DFT results

r2SCAN with HSE06's shift run on a-Ta₀.₆₁Bi₀.₃₉O₂.₁₁ (remark: a learned potential made the glass) finished: calculated Tauc bandgap Eg = 4.05 eV, n(633 nm) = 2.273
r2SCAN with HSE06's shift run on amorphous Hf75Si16Al9 oxynitride with 50% N (remark: a learned potential made the glass) finished: calculated Tauc bandgap Eg = 3.51 eV, n(633 nm) = 2.340
r2SCAN with HSE06's shift run on amorphous Ge25Ga20As6Se49 (remark: a learned potential made the glass; this method failed a lab check: Tauc gap, between like materials) finished: calculated Tauc bandgap Eg = 1.09 eV
r2SCAN with HSE06's shift run on amorphous boron silicon aluminum oxynitride (B₀.₆₄Si₀.₁₉Al₀.₁₇O₁.₄₇₈N₀.₀₇₈) (remark: a learned potential made the glass) finished: calculated Tauc bandgap Eg = 6.64 eV, n(633 nm) = 1.497
r2SCAN with HSE06's shift run on amorphous gallium-silicon-sulfur (25 at.% Ga, 25 at.% Si and 50 at.% S) (remark: a learned potential made the glass; this method failed a lab check: Tauc gap, between like materials) finished: calculated Tauc bandgap Eg = 1.66 eV
r2SCAN with HSE06's shift run on a-Hf₀.₅₃Pb₀.₂₄Bi₀.₂₃O₁.₆₅ (remark: a learned potential made the glass) finished: calculated Tauc bandgap Eg = 3.29 eV, n(633 nm) = 2.204
r2SCAN with HSE06's shift run on a-SiGeOx (Si:Ge = 54:46) (remark: a learned potential made the glass) finished: calculated Tauc bandgap Eg = 5.88 eV, n(633 nm) = 1.524
r2SCAN with HSE06's shift run on amorphous Si70Al18B12 oxynitride with 21% N (remark: a learned potential made the glass) finished: calculated Tauc bandgap Eg = 5.94 eV, n(633 nm) = 1.595
r2SCAN with HSE06's shift run on a-Si₀.₅₂B₀.₃Ca₀.₁La₀.₀₈O₁.₇₁ (remark: a learned potential made the glass) finished: calculated Tauc bandgap Eg = 6.71 eV, n(633 nm) = 1.551
r2SCAN with HSE06's shift run on a-Se₀.₅₉Ge₀.₂₅Sb₀.₁₁Si₀.₀₅ (remark: a learned potential made the glass; this method failed a lab check: Tauc gap, between like materials) finished: calculated Tauc bandgap Eg = 1.43 eV
r2SCAN with HSE06's shift run on a-Se₀.₅Te₀.₂₆Ge₀.₂₄ (remark: a learned potential made the glass; this method failed a lab check: Tauc gap, between like materials) finished: calculated Tauc bandgap Eg = 1.26 eV
r2SCAN with HSE06's shift run on a-S₀.₄₇Te₀.₂Sb₀.₁₉Ge₀.₁₄ (remark: a learned potential made the glass; this method failed a lab check: Tauc gap, between like materials) finished: calculated Tauc bandgap Eg = 1.38 eV
r2SCAN with HSE06's shift run on amorphous Zr62Ta38 oxide (remark: a learned potential made the glass) finished: calculated Tauc bandgap Eg = 4.76 eV, n(633 nm) = 2.187
r2SCAN with HSE06's shift run on amorphous silicon oxynitride (SiO₀.₆₅₁N₀.₈₉₉) (remark: a learned potential made the glass) finished: calculated Tauc bandgap Eg = 5.07 eV, n(633 nm) = 1.831
r2SCAN with HSE06's shift run on a-As₀.₅Te₀.₄₂P₀.₀₈ (remark: a learned potential made the glass; this method failed a lab check: Tauc gap, between like materials) finished: calculated Tauc bandgap Eg = 0.548 eV
r2SCAN with HSE06's shift run on amorphous Bi65Ba35 oxide (remark: a learned potential made the glass) finished: calculated Tauc bandgap Eg = 3.01 eV, n(633 nm) = 2.142
r2SCAN with HSE06's shift run on amorphous Sb50Se50 (remark: a learned potential made the glass; this method failed a lab check: Tauc gap, between like materials) finished: calculated Tauc bandgap Eg = 0.908 eV
r2SCAN with HSE06's shift run on amorphous Ge38Sb16As12Te34 (remark: a learned potential made the glass; this method failed a lab check: Tauc gap, between like materials) finished: calculated Tauc bandgap Eg = 0.322 eV
r2SCAN with HSE06's shift run on a-Te₀.₃₉Se₀.₂₇As₀.₂₃In₀.₁₁ (remark: a learned potential made the glass; this method failed a lab check: Tauc gap, between like materials) finished: calculated Tauc bandgap Eg = 0.834 eV
r2SCAN with HSE06's shift run on a-S₀.₅Ge₀.₂₆Te₀.₂₄ (remark: a learned potential made the glass; this method failed a lab check: Tauc gap, between like materials) finished: calculated Tauc bandgap Eg = 1.30 eV
r2SCAN with HSE06's shift run on a-Si₀.₅₇Al₀.₂₇Y₀.₁₆O₁.₇₈ (remark: a learned potential made the glass) finished: calculated Tauc bandgap Eg = 6.45 eV, n(633 nm) = 1.609
r2SCAN with HSE06's shift run on a-Si₀.₆₁B₀.₂₈Al₀.₁₁O₁.₈₁ (remark: a learned potential made the glass) finished: calculated Tauc bandgap Eg = 7.45 eV, n(633 nm) = 1.495
r2SCAN with HSE06's shift run on amorphous aluminum boron silicon oxynitride (Al₀.₄₇B₀.₃₄Si₀.₁₉O₁.₄₇₈N₀.₀₇₈) (remark: a learned potential made the glass) finished: calculated Tauc bandgap Eg = 6.40 eV, n(633 nm) = 1.602
r2SCAN with HSE06's shift run on a-Te₀.₃Ge₀.₂₈As₀.₂₂Sb₀.₂ (remark: a learned potential made the glass; this method failed a lab check: Tauc gap, between like materials) finished: calculated Tauc bandgap Eg = 0.311 eV
r2SCAN with HSE06's shift run on amorphous silicon aluminum oxynitride (Si₀.₇₂Al₀.₂₈O₁.₄₇₁N₀.₂₆) (remark: a learned potential made the glass) finished: calculated Tauc bandgap Eg = 5.90 eV, n(633 nm) = 1.589
r2SCAN with HSE06's shift run on amorphous La78Hf14Zr8 oxynitride with 20% N (remark: a learned potential made the glass) finished: calculated Tauc bandgap Eg = 3.41 eV, n(633 nm) = 2.232
r2SCAN with HSE06's shift run on a-Si₀.₆₇Al₀.₃₃O₁.₈₃ (remark: a learned potential made the glass) finished: calculated Tauc bandgap Eg = 6.54 eV, n(633 nm) = 1.495
r2SCAN with HSE06's shift run on a-La₀.₆Ti₀.₃₅Si₀.₀₅O₁.₇ (remark: a learned potential made the glass) finished: calculated Tauc bandgap Eg = 4.58 eV, n(633 nm) = 2.114
r2SCAN with HSE06's shift run on amorphous Ge36S50Te14 (remark: a learned potential made the glass; this method failed a lab check: Tauc gap, between like materials) finished: calculated Tauc bandgap Eg = 1.40 eV
r2SCAN with HSE06's shift run on a-La₀.₅₁Ti₀.₃₅Lu₀.₁₄O₁.₆₈ (remark: a learned potential made the glass) finished: calculated Tauc bandgap Eg = 4.57 eV, n(633 nm) = 2.107
r2SCAN with HSE06's shift run on amorphous Nb73Bi27 oxide (remark: a learned potential made the glass) finished: calculated Tauc bandgap Eg = 3.84 eV, n(633 nm) = 2.238
r2SCAN with HSE06's shift run on a-Hf₀.₅₄Al₀.₃₆Y₀.₁O₁.₇₇ (remark: a learned potential made the glass) finished: calculated Tauc bandgap Eg = 5.59 eV, n(633 nm) = 1.963